Calculations on S-doped Al30Ga18N48 under +1% strain with VASP (PBEsol, Makov-Payne) yield a (+/−) CTL depth of -0.635 eV and a defect correlation energy U of 1.36 eV.